Simulation summary

We ran r2SCAN+U on CuCoInO$_4$ (P2/m) and found that its D$_{calc}$ is 6.22 g/cm³ and its signed distance to the hull of all other phases (positive above) is 80 meV per atom.
We ran r2SCAN+rVV10 on YCoGaTe$_5$ (P3m1) and found that its D$_{calc}$ is 6.21 g/cm³, its signed distance to the hull of all other phases (positive above) is 128 meV per atom, its cohesive energy E$_c$ is 3.70 eV atom⁻¹ and its DOS at E$_F$ is 0.28 per eV per atom.
We ran r2SCAN+rVV10 on BiCu3SnS4 (P1) and found that its D$_{calc}$ is 5.67 g/cm³, its signed distance to the hull of all other phases (positive above) is 31 meV per atom, its cohesive energy E$_c$ is 3.77 eV atom⁻¹ and its DOS at E$_F$ is 0.41 per eV per atom.
When Sc$_3$ZrCo$_3$Pd$_4$Sn$_4$ (R3m) is calculated with DFT (r2SCAN), the D$_{calc}$ is 8.18 g/cm³, the signed distance to the hull of all other phases (positive above) is 46 meV per atom, the cohesive energy E$_c$ is 4.75 eV atom⁻¹ and the DOS at E$_F$ is 0.30 per eV per atom.
When NaCoTaO$_4$ (P4$_1$22) is calculated with r2SCAN+U, the D$_{calc}$ is 6.43 g/cm³ and the signed distance to the hull of all other phases (positive above) is 65 meV per atom.
When NbAl$_2$C$_3$ (P6$_3$/mmc) is calculated with r2SCAN+rVV10, the D$_{calc}$ is 4.48 g/cm³, the signed distance to the hull of all other phases (positive above) is 96 meV per atom, the cohesive energy E$_c$ is 6.49 eV atom⁻¹ and the DOS at E$_F$ is 0.09 per eV per atom.
We ran DFT (PBEsol) on c-BN and found that its D$_{calc}$ is 3.52 g/cm³ and its signed distance to the hull of all other phases (positive above) is -1209 meV per atom. Experimentally, it has a density of 3.48 g/cm³ (cubic, zincblende, theoretical density).
We ran r2SCAN+rVV10 on ZrRu$_2$O$_7$ (Cmmm) and found that its D$_{calc}$ is 5.39 g/cm³, its signed distance to the hull of all other phases (positive above) is 182 meV per atom and its cohesive energy E$_c$ is 5.64 eV atom⁻¹.
We ran r2SCAN+rVV10 on PSe2 (P21) and found that its D$_{calc}$ is 4.15 g/cm³, its signed distance to the hull of all other phases (positive above) is 33 meV per atom and its cohesive energy E$_c$ is 3.01 eV atom⁻¹.
When BiGeS4 (P-1) is calculated with r2SCAN+rVV10, the D$_{calc}$ is 4.29 g/cm³, the signed distance to the hull of all other phases (positive above) is 106 meV per atom and the cohesive energy E$_c$ is 3.43 eV atom⁻¹.
When In$_4$SnTe$_3$ (I4/mcm) is calculated with r2SCAN+rVV10, the D$_{calc}$ is 6.68 g/cm³, the signed distance to the hull of all other phases (positive above) is 112 meV per atom, the cohesive energy E$_c$ is 2.91 eV atom⁻¹ and the DOS at E$_F$ is 0.07 per eV per atom.
When Bi2AsSe3 (P-3m1) is calculated with r2SCAN+D4, the D$_{calc}$ is 7.25 g/cm³, the signed distance to the hull of all other phases (positive above) is 46 meV per atom and the DOS at E$_F$ is 0.05 per eV per atom.